First-principles data

otherwise clean Ge(001)-2×1 with one C atom at the other end of the first atom's dimer, reaction H* + H* → H2(g) (recombinative desorption) at neighbouring atoms of two dimers in one row (Ge-H and Ge-H), cell cross-section 2.56 nm² parallel to the surface | HSE06-D3(BJ)//r2SCAN+rVV10 (remark: r2SCAN+rVV10 missed its lab check on barriers; a spin crossing wasn't calculated; a structure isn't fully relaxed; its electronic state is in doubt) | reverse barrier (from the adsorbed products) 0.51 eV
planar-constrained hexagonal h-GaN with 41.7% of the cations replaced by Gd, stress-free, Ga$_{28}$Gd$_{20}$N$_{48}$ SQS supercell, one configuration | r²SCAN (remark: not checked against measurements) | lattice constant a 3.662 Å | lattice constant c 4.930 Å
surface reaction Sc(CH$_3$CH(CH$_2$)CH$_3$)I2(ads) + H(ads) → ScI$_2$(ads) + CH$_3$CH(CH$_3$)CH$_3$(ads) on Al/Sc-terminated Al$_3$Sc(111) | rev-vdW-DF2 (remark: the saddle is only one stage's, and another may be higher; DFT didn't follow the whole path) | Sc-C distance in the transition state (breaking bond) 2.28 Å | C-H distance in the transition state (forming bond) 1.66 Å | magnitude of the transition state's imaginary frequency (rigid slab) 980 cm-1 | net Bader charge on the adsorbate in the transition state -0.65 e | zero-point correction to the forward barrier -0.01 eV
Ti$_5$Si$_3$ (P6$_3$/mcm), gold diffusing interstitially | r²SCAN | magnetic moment of Au (in the lowest state) 0.0 μB | relaxation volume (in the lowest state) 18.6 Å³ | shortest Au-Ti distance (in the lowest state) 2.68 Å | shortest Au-Si distance (in the lowest state) 2.96 Å
β-Si$_3$N$_4$(0001) slab terminated by 6.0 NH$_2$ and 6.0 NH per square nanometer of surface, C atom (in C8H10O2Ru; bonded to 3 H and C; one of 2 alike) of the adsorbed product of the step Ru(dmbd)(CO)3 → Ru(dmbd)(CO)2* + CO (dmbd = 2,3-dimethylbutadiene), adsorbate coverage of 0.67 per nm² | r2SCAN+rVV10 (remark: the product may have lower forms) | shortest bond length C-H 1.09 Å | longest bond length C-H 1.10 Å | bond length C-C 1.50 Å | height above the adsorbate-free surface's top heavy atom 4.3 Å
fragmentation of gaseous FeF$_2$(CO)$_3$⁺ to FeF(CO)$_3$⁺ and a neutral F atom | ωB97M-V//ωB97X-D3(BJ) (remark: not checked against measurements; a ground state's spin is unsure) | dissociation energy at 0 K 2.74 eV
TaSi$_2$ (P6$_2$22), tungsten substitutional on tantalum (W$_\text{Ta}$) | LAK + defect scattering theory (remark: not checked against measurements) | residual resistivity in the dilute limit (averaged over directions) 14.5 μΩ cm per at.%
a 6-atom Sn cluster on bare Si(100), with buckled dimers (p(2×2)), unreacted with the surface | r2SCAN+rVV10 (remark: this method missed its lab check; a larger cell may hold a lower, longer shape; the flat form isn't level) | energy of the heaped or upright form less the flat-lying form 0.52 eV
wurtzite AlN(0001) capacitor with shorted NiSi$_2$(110) electrodes, 8 cation planes thick, fluorite-type NiSi2 strained to fit the film, abrupt single-domain model, at the interface that the polarization points toward | r2SCAN+rVV10 (remark: not checked against measurements; an electrode reconstructed) | distance from the film's outermost cations to the electrode's first plane 2.41 Å | buckling of the electrode's first plane 0.14 Å | Bader charge of the nearer half of the electrode -5.75 e/nm² | mean Bader charge of the film's outermost N -2.39 e | greatest height of the film's N beyond its outermost cations -0.54 Å
second intermediate minimum on the reaction path for Si–N bond rupture by H2O with H$_2$SO$_4$ assistance in the water-solvated SiN_x model cluster SiF$_3$-NHSiH$_3$, 3 further explicit waters, etchant at 1 mol/L, its parts already together, associative path; at this point: adduct | B3LYP-D4/C-PCM | Si-N distance (bond to the leaving group) 1.822 Å | Si-O distance (new bond) 1.804 Å | angle between the new bond and the bond to the leaving group 92 degrees
transition state 3 for aqueous-phase rupture of the Si–N bond by H$_3$PO$_4$ in a SiF$_3$-N(SiH$_3$)$_2$ cluster representing silicon nitride, 3 further explicit waters, etchant at 1 mol/L, associative path; at this point: Si-N breaks | B3LYP-D4/C-PCM | Si-N distance (bond to the leaving group) 2.581 Å | magnitude of the imaginary frequency 91 cm-1
bare TiSi$_2$ (C54) (001), reaction Ru(tmm)(CO)3 → Ru(tmm)(CO)2* + CO* (Ru(tmm)(CO)3 = tricarbonyl(trimethylenemethane)ruthenium) at a full inhibitor layer of butanethiol (bound by BuSH → C4H9S* + H*; 5.1 per nm²), less one molecule per cell,, cell footprint 1.57 nm² | rev-vdW-DF2//r2SCAN+rVV10 (remark: not checked against measurements; from a constrained structure, not a true saddle; the slab has a lower form) | transition-state energy (relative to the separated reactants) 0.97 eV | activation barrier (from the adsorbed state) 1.32 eV | shift of the transition-state energy by the inhibitor (inhibited less uninhibited surface, each at its best site) 3.23 eV
(Mg, Ti)-codoped w-Al$_{0.67}$Sc$_{0.33}$N with Mg on 2.08% and Ti on 2.08% of cation sites, unstressed, one Al$_{30}$Sc$_{16}$TiMgN$_{48}$ SQS, +P to −P along the lowest unconstrained path located, 48 f.u. switched | PBEsol (remark: not checked against measurements) | switching barrier 33.3 meV per formula unit
bare (100) face of TiN, reaction Si(nPr)(OMe)3 → Si(nPr)(OMe)2* + OMe* (Si(nPr)(OMe)3 = trimethoxy(propyl)silane), 1.16 nm² supercell, gas pressure 10 Pa | transition-state theory on rev-vdW-DF2//r2SCAN+rVV10 (remark: this method missed its lab check on sticking probabilities; crowded by its periodic images) | Arrhenius activation energy of the reaction from the adsorbed state (250 °C) 0.86 eV | log10 of the rate constant of the reaction from the adsorbed state in s⁻¹ (250 °C) 5.5 | log10 of the reverse rate constant in s⁻¹ (250 °C) 6.4 | log10 of the forward rate per site in s⁻¹, ignoring the reverse reaction (250 °C) 4.2
amorphous InGaZnO4 (cooled at 3 K/ps), Ga atom (with a share of the trapped electrons; neighbours O at 1.84, 1.90 and 1.99 Å; nearest metal In at 2.53 Å; 2.38 Å from the defect) at interstitial H (charge -1; as a hydroxyl; nearest metals Ga at 2.4 Å, Ga at 2.4 Å, Zn at 2.5 Å, In at 3.1 Å and In at 3.2 Å) | HSE06 ΔSCF on r2SCAN geometries (remark: not checked against measurements; a learned potential made the glass; metals trap two of the electrons, and in HSE06 such forms are almost never as stable as charge +1; includes a lasting rearrangement of the glass; without the cell's charged background, about 0.2 eV higher per unit of positive charge) | core-level Ga 2p binding-energy shift (relative to its element's mean in the defect-free film) -0.41 eV
the reaction Ru(PhEt)(chd)(g) + 5/2 CH3OH(g) → Ru(s) + 7 C2H4(g) + 5/2 CO(g), PhEt: ethylbenzene, chd: 1,3-cyclohexadiene | rev-vdW-DF2 (remark: this method missed its lab check, putting depositions too far uphill) | electronic reaction energy 5.58 eV | reaction free energy with each gas at 1 bar (200 °C) 0.14 eV | reaction free energy with each gas at 1 bar (300 °C) -0.86 eV | reaction free energy with each gas at 1 bar (400 °C) -1.85 eV
LiF (Fm$\bar{3}$m), brittle cleavage parallel to the (100) crystallographic plane, cleaved between atomic layers 1.99 Å apart, each surface terminated by both Li and F | r²SCAN (remark: on a k-mesh that may miss the band edges) | computed band gap (at a rigid opening of 1.4 Å) 7.64 eV | computed band gap (at a rigid opening of 1.9 Å) 7.22 eV | computed band gap (at a rigid opening of 2.6 Å) 6.95 eV | computed band gap (at a rigid opening of 3.6 Å) 6.92 eV
TS1 (Ga(OH)$_2$(H$_2$O)-NHGa(OH)$_2$(H$_2$O) + NH$_3$, Ga–N cleavage, GaN cluster model, aq.), 3 further explicit waters, etchant at 1 mol/L, a path on which the metal first binds the new group; at this point: Ga-N forms | B3LYP-D4/C-PCM | Ga-N distance (bond to the leaving group) 1.977 Å | magnitude of the imaginary frequency 92 cm-1 | Ga-N distance (forming bond) 3.049 Å | angle between the forming bond and the bond to the leaving group 74 degrees
the gas-phase oxidative addition MoCl4 + NH3 → MoH(NH2)Cl4 | CCSD(T)//ωB97X-D3(BJ) (remark: the same calculation in ωB97M-V missed its lab check on transition metals' reaction enthalpies; a species has a lower, rearranged form) | reaction enthalpy at 298 K 93.1 kJ/mol
gas-phase reaction B(NEtMe)3 → BH(NEtMe)2 + MeN=CHMe | CCSD(T)//PBE0-D3(BJ) (remark: not checked against measurements) | activation enthalpy at 298 K (one step) 287.0 kJ/mol
gaseous SnH, name: tin monohydride | binary-encounter-Bethe (BEB) theory on Hartree-Fock orbitals with an ωB97M-V threshold (remark: not checked against measurements) | total electron-impact ionization cross section at 50 eV 5.85 Å² | total electron-impact ionization cross section at 70 eV 5.44 Å² | total electron-impact ionization cross section at 100 eV 4.75 Å² | total electron-impact ionization cross section at 200 eV 3.25 Å² | total electron-impact ionization cross section at 500 eV 1.70 Å² | total electron-impact ionization cross section at 1000 eV 0.986 Å²
bare (110) face of tungsten, trichloro(cyclopentadienyl)hafnium adsorbed on a full inhibitor layer of aniline (bound by aniline → C6H6N* + ½ H2; 2.0 per nm²), less one molecule per cell,, cell footprint 1.48 nm² | transition-state theory on optB88-vdW//r2SCAN+rVV10 (remark: not checked against measurements; with estimated vibrations) | Arrhenius activation energy of molecular desorption (250 °C) 2.20 eV | log10 of the rate constant of molecular desorption in s⁻¹ (150 °C) -7.6 | log10 of the rate constant of molecular desorption in s⁻¹ (250 °C) -2.5 | log10 of the rate constant of molecular desorption in s⁻¹ (350 °C) 0.8
SiO$_2$(101) (α-cristobalite) with a surface hydroxyl density of 4.9 nm⁻² in the form of single silanols, etch step (*O)2Si(OH)2 + H2O(g) + H2O(g) → (*O)Si(OH)3 + *OH + H2O(g) (H2O breaking the Si-O back bond, with a second H2O as the proton's relay; once the site has reacted with 1 H2O), simulation cell with a 1.63 nm² cross-section parallel to the surface | HSE06-D3(BJ)//r2SCAN+rVV10 (remark: not checked against measurements) | co-adsorption energy of both molecules before reaction (negative if bound) -1.39 eV | reaction energy (from the separated reactants to the separated products) -0.13 eV | reaction energy (from the separated reactants to the separated products, at the best site found) -0.28 eV | reaction energy (from the separated reactants to the adsorbed products, before desorption) -0.76 eV | desorption energy of the gaseous product 0.63 eV
AuBa (Pnma), crystal structure from r²SCAN, cell edges b, c, a in order of increasing length | PBEsol | ballistic conductance per area (across the (001) plane) 0.267 ×10¹⁵ S/m² | ballistic conductance per area (across the (100) plane) 0.261 ×10¹⁵ S/m² | ballistic conductance per area (across the (010) plane) 0.338 ×10¹⁵ S/m² | ballistic conductance per area (across the (110) plane) 0.320 ×10¹⁵ S/m² | ballistic conductance per area (across the (101) plane) 0.271 ×10¹⁵ S/m² | ballistic conductance per area (across the (011) plane) 0.312 ×10¹⁵ S/m²